DFT results

BaSr8Ca4 in I4/m, #87 by GGA-PBEsol → net spin moment 0.0 μB/atom
Ag2MgGeO4 in I-4 by r²SCAN → V/N 14 Å^3/atom
LaSbTe in Pnma, #62 by r²SCAN+rVV10 → ρ_calc 6.81 g/cc, E_compound − E_competing phases 30 meV/atom, cohesive energy per atom 4.62 eV per atom
Tm3Cu4Ge4 in Immm, #71 by anisotropic Eliashberg theory in r²SCAN → Tc (anisotropic Eliashberg, r2SCAN) 0.0 K
Ba3V2O8 in R-3m, #166, temperature: 300, mass of: V, mass: 74.9 by Boltzmann equation in r²SCAN, with V's mass set to 74.9 → off-diagonal share of the phonon thermal conductivity at 300 K from r2SCAN Boltzmann transport with one atomic species assigned a different mass 34.00 %, four-phonon scattering fraction for heat-carrying modes at 300 K from the Boltzmann transport equation with r2SCAN and an altered atomic mass for one element 38.0 %, Λ50 at 300 K (phonon BTE, r2SCAN, mass of one element changed) 2.3 nm, lattice thermal conductivity along the a axis at 300 K from the Boltzmann transport equation in r2SCAN with the atomic mass of one element changed 0.98 W/m-K, κl,b (300 K, BTE, r2SCAN, mass substitution on one element) 0.98 W/m-K, r²SCAN Boltzmann transport lattice thermal conductivity κ_lat along c at 300 K with an artificial mass for one element 1.07 W/m-K
ErNi2Ge2 in I4/mmm, #139 by r²SCAN → V/N 16 Å^3/atom
Li3Zn2SbO6 in C2/m by HSE → static dielectric constant κ 21
AgZn2AlSe4 in I-42m, #121 by perturbation theory for the dielectric response (r²SCAN) → high-frequency dielectric constant ε∞ used in the polaron model 6.34
scheelite SrWO4 in I41/a by r²SCAN → calculated band-gap energy 5.0 eV
In2GeSe in I-42d, #122 by r²SCAN → κL along the highest-κ direction at 300 K (r2SCAN, BTE) 6.20 W/m-K
Te2SeO7 in Pmn21 by HSEsol → V/N 15 Å^3/atom
MgFeBr4 in R-3m, #166 by r²SCAN+U → V/N 28 Å^3/atom
GeSb4Se4 in P-3m1, #164 by r²SCAN+D4 → ρ_calc 5.87 g/cc, E_compound − E_competing phases 39 meV/atom, electronic DOS g(EF) 0.01 per eV per atom
Sc6TeSe2 in P2_1/c, #14 by r²SCAN → net spin moment 0.0 μB/atom
Na4FeO4 in P-1, #2 by the spin-polarised Bethe-Salpeter equation (on G0W0's levels from HSE06) → Edd (lowest exciton, BSE) 0.70 eV
TaO in Pm-3m, #221 by r²SCAN, from the Fermi surface → direction-averaged plasma frequency 5.32 eV